crystal	symmetry	system	functional	remark	mean electron effective mass [m_e]
MgSnS2	-	sheet, +4% uniaxial strain along a shortest lattice vector, other dimensions held	GGA-PBE	-	0.31
GeBi2Te4	-	two-dimensional (2D) nanosheet, uniaxial Δa/a0 = +2%, with a the shortest lattice vector	GGA-PBEsol	-	0.11
GaScAl2O6	R3	-2.25% biaxial strain in the (0001) plane, other dimensions held	GLLB-SC	-	0.51
GeSn2N4	P21/m	-2% uniaxial strain along [001]	AM05	-	0.11
Si8CGe7	C2	ε_biax = +0.75% in the (001) plane	LDA	-	0.27
CdMg5S6	Cmm2	-	rev-vdW-DF2	doubtful: the gap is so narrow that the bands may be inverted	0.37
BaSrTi2O6	Pm	+1.6% biaxial strain in the (100) plane	GGA-PBE	-	0.61
PbSrZr2O6	P4/mmm	-	r²SCAN	doubtful	0.83
tantalum pentoxide	Cmmm	-	AM05	doubtful	0.40
ScGe2SbS5	P3m1	-	rev-vdW-DF2	doubtful	0.77
In2MnF4	I4/mmm	-	GGA-PBEsol	-	0.39
elpasolite-type Cs2AgInF6	-	uniaxially strained by +3% along [001]	GLLB-SC	-	0.50